Computed values

rMS-RPBEl gives RuZr2N [Immm] (on the lattice of TiZr2N) a D(E) averaged from about 0.2 eV below to about 0.2 eV above EF of 0.927 states/eV per atom and an average Fermi velocity of 2.505 10⁵ m/s.